First-principles data

Calculations on chalcopyrite copper aluminum telluride with DD-r2SCANH with spin-orbit coupling yield an excess of the least direct gap over the band gap by DD-r2SCANH of 0.00 eV.
Calculations on GaAlGeO5 [C2/m] with HSE06 yield a magnetic moment of 0.00 μB per atom.
With r2SCAN+rVV10, we obtain for potassium tin tribromide [R3c] a bulk modulus of 12 GPa, a shear modulus of 2 GPa and a Young's modulus of 6 GPa.
With r2SCAN, we obtain for MoZn3 [Pm-3m] a density of 8.66 g/cm³, an energy above competing phases of -43 meV/atom, a cohesive energy of 2.59 eV/atom and a states at Fermi level of 0.21 per eV per atom.
With r2SCAN+rVV10, we obtain for Rb2P3 [Fmmm] a formation energy of -0.57 eV per atom.
With r2SCAN+rVV10, we obtain for ordered Cs0.75K2.25OI [P4/mmm] a formation energy of -1.42 eV per atom.
With r2SCAN, for the best-conducting or the mean polarisation, we obtain for L12 scandium trialuminide an energy of the lowest plasmon for the best-conducting or the mean polarisation of 15.51 eV.
Calculations on Li2HgSiTe4 [I-42m] with HSE06 yield a volume of 30.4 Å³ per atom.
Calculations on NaTaB4 [P6/mmm] with r2SCAN yield a magnetic moment of 0.00 μB per atom.
With Boltzmann equation in r2SCAN, we obtain for zircon-type yttrium orthovanadate (temperature: 300) a mean lattice thermal conductivity in r2SCAN at 300 K of 9.2 W/(m K), a lattice thermal conductivity in its worst direction at 300 K by the Boltzmann equation in r2SCAN of 8.13 W/(m K), a ratio of the best direction's lattice thermal conductivity to the worst's at 300 K by the Boltzmann equation in r2SCAN of 1.39, a mean width of the phonons, as a share of their frequency, at 300 K by the Boltzmann equation in r2SCAN of 1.9 % and a share of the lattice thermal conductivity that is tunnelling between modes at 300 K by the Boltzmann equation in r2SCAN of 5 %. Measurements on it find a thermal conductivity of 7 W/(m K) (single crystal, along a, undoped, approximate literature average).
With r2SCAN+rVV10, we obtain for Ac4BiSb3O4 [Pmm2] a magnetic moment of 0.00 μB per atom.
With r2SCAN, we obtain for SrPt2Cd2 [P4/mmm] a volume of 22.6 Å³ per atom.
Calculations on Hf2GeAs3 [P-4m2] with PBEsol yield a coherence length without defects of 614 nm, a product of λ and the phonons' mean square energy of 159 meV², a spread of the superconducting gap over the Fermi surface of 59 %, a London penetration depth without defects of 58 nm and a logarithmic mean energy of the phonons that couple of 15.2 meV.
Calculations on Sn2TeBr2 [P-3m1] with HSE06 yield a computed band gap of 1.56 eV.
Calculations on CaPb2GeS4 [R-3m] with r2SCAN yield an electron effective mass of 0.30 electron masses.
Calculations on MoCrCoP3 [P63mc] with r2SCAN yield a magnetic moment of 0.00 μB per atom.